Calculated properties

Compound  Space group  Case  Method  Remark  N(E) within ~0.2 eV of E$_{F}$ [states/eV per atom]
AgPd$_{2}$Sc$_{2}$(100) surface  P4/mbm, No. 127  3.7 Å film  r²SCAN  doubtful  0.802